| Compound | Symmetry | Case | Theory | Remark | Result |
|---|---|---|---|---|---|
| reaction Cu(hfac)2* → Cu(CF3C(O)CC(CF3)O)(hfac)* + H* on Al-terminated θ-CuAl2(001) | - | hfac: hexafluoroacetylacetonate | rev-vdW-DF2 | this method puts whole depositions too far uphill | reaction energy (each species adsorbed separately) 0.68 eV |
| gaseous CFClBr | - | name: bromochlorofluoromethyl radical | ωB97X-D3(BJ) | - | zero-point energy 0.227 eV |
| InSb | F4̄3m, #216 | under uniaxial tension along [100], all other stress components relaxed | r2SCAN meta-GGA | on a k-mesh that may miss the band edges | theoretical band gap (at 27.5% tensile strain) 0.00 eV; theoretical band gap (at 30% tensile strain) 0.00 eV; theoretical band gap (at 32.5% tensile strain) 0.00 eV |
| wurtzite GaN | P6₃mc, #186 | Al_{Ga}-Nᵢ, charge +1, spin 1, about Cs symmetry, nucleus: Al with 4 N at 1.85 to 1.90 Å, part of the defect, 2.69 Å from the atom with the most spin | DD-PBE0 on HSE06 geometries | - | quadrupole coupling eQVzz/h of ²⁷Al 13.4 MHz; net spin on the atom (in its Voronoi cell) 0.038 electrons |
| gas-phase reaction SnMe2Cl2 → SnMe2Cl + Cl | - | - | ωB97M(2)//PBE0-D3(BJ) | - | bond dissociation enthalpy at 298 K 397.6 kJ/mol |
| pristine TiN (100) facet | - | O atom (bonded to S, and to Ti of the surface) of intact adsorbed MeSO3H, adsorbed at an areal density of 0.86/nm² | r2SCAN+rVV10 | at best metastable, as a reacted form is lower | bond length O-S 1.44 Å; bond length O-Ti (to the surface) 2.34 Å; height above the adsorbate-free surface's top heavy atom 2.2 Å |
| (1̄11)-oriented β-ZrF₄ surface | - | reaction Zr* + 4 F* + 4 Sn(acac)2(g) → Zr vacancy + Zr(acac)4(g) + 4 SnF(acac)(g) at a top Zr atom (originally bonded to 6 F), simulation cell with a 1.80 nm² cross-section parallel to the surface | HSE06-D3(BJ)//r2SCAN+rVV10 | r2SCAN+rVV10 missed its lab check on which materials etch | overall reaction energy per atom removed 1.67 eV |
| an N dangling bond (backed by two Si) with added H near the interface of nitrided SiO2 on Si(110) | - | 0.2 Å into the Si from interface 2 | HISS | one site in one model; the defect moves or rebonds away from this site; a lower structure may be missing; the same calculation in HSE06 missed its lab check | passivation reaction energy (negative if exothermic) exchanging atoms with H2 molecules (Fermi level at mid-gap of Si) -1.21 eV |
| gaseous V(NMe2)4⁻ | - | triplet, anion of: tetrakis(dimethylamido)vanadium | ωB97X-D3(BJ) | - | zero-point energy 8.793 eV |
| antipolar orthorhombic (Pbca) Hf0.5Zr0.5O2 with Er on 12.5% of the cation sites and compensating vacancies on 3.12% of the O sites | - | stress-free, one quasi-random Hf14Zr14Er4O62 cell | HSE06 on r2SCAN+rVV10 geometries | not checked against measurements | energy relative to the polar Pca21 phase 0.8 meV per formula unit |
| rutile-structured TiO₂ with Ti-site co-substitution of 2 In and 2 Sb per 8-f.u. supercell | - | lowest arrangement found, stress-free, space group Cmmm, the ideal rutile cell's axes a ≤ b | DFT-LDA | the same calculation in r2SCAN+rVV10 missed its lab check; functionals disagree on whether it's polar; undoped rutile TiO2 comes out much too soft | soft-mode frequency along a 239 cm-1; soft-mode frequency along b 239 cm-1; soft-mode frequency along c 21 cm-1; soft-mode share of the ionic permittivity along a 0.29; soft-mode share of the ionic permittivity along b 0.29; soft-mode share of the ionic permittivity along c 0.99 |
| clean Mo(110) | - | bis(ethylcyclopentadienyl)ruthenium adsorbed on a full inhibitor layer of 3-hexyne (bound by hexyne → C6H9* + ½ H2; 3.3 per nm²), less one molecule per cell,, cell footprint 1.54 nm² | transition-state theory on rev-vdW-DF2//r2SCAN+rVV10 | not checked against measurements; with estimated vibrations | log10 of the rate constant of molecular desorption in s⁻¹ (150 °C) 12.2 |
| a free-standing (101) film of 6 cation layers cut from rutile (P42/mnm) SnO2 | - | with 1 × (3 O replaced by 2 N) on each face per 27 Å² cell | r2SCAN+rVV10 | not checked against measurements | surface stress along the cell's 4.75 Å edge (positive if tensile) -5.46 N/m; surface stress perpendicular to the cell's 4.75 Å edge (positive if tensile) 1.87 N/m; magnitude of the shear surface stress along the cell's 4.75 Å edge 0.69 N/m |
| ferroelectric orthorhombic HfO₂ | - | Ruᵢ, under the most favourable growth conditions for the dopant, Δμ_Ru = 0 eV relative to the elemental phase | r2SCAN with HSE06 band edges | a lower state may be missing; not checked against measurements | formation energy with Fermi level at valence band top (charge +3) -2.56 eV; formation energy with Fermi level at valence band top (charge +2) -0.80 eV; formation energy with Fermi level at valence band top (charge +1) 2.80 eV; formation energy with Fermi level at valence band top (charge 0) 6.35 eV; formation energy with Fermi level at valence band top (charge -1) 11.13 eV; formation energy with Fermi level at valence band top (charge -2) 15.60 eV |
| Si(100)-(2×1), with one OH and one H on each dimer, and every OH on the same side of the row, then modified (OH replaced by F: 2.5 per nm²) | - | recoil ejection of F from the surface, kick along the outward normal to the F atom, which has 1 F-Si bond to the surface and lies 0.60 Å below the highest atom, 1.18 nm² cell at 0 K | RPBE on r2SCAN geometries | the same calculation in r2SCAN missed its lab check on differences between elements' cohesive energies | frozen-atom removal energy (to take neutral F far away with every atom frozen) 5.57 eV |
| A15 Mo₃Sn | - | geometry optimized at the r²SCAN level | PBEsol + Boltzmann transport with a constant mean free path | not checked against measurements | transverse orbital magnetoresistance Δρ/ρ (averaged over three axes, with field times mean free path at 100 T nm) 2.2 %; transverse orbital magnetoresistance Δρ/ρ (averaged over three axes, with field times mean free path at 1000 T nm) 38 %; longitudinal orbital magnetoresistance Δρ/ρ (averaged over three axes, with field times mean free path at 100 T nm) 0.33 %; longitudinal orbital magnetoresistance Δρ/ρ (averaged over three axes, with field times mean free path at 1000 T nm) 3.4 % |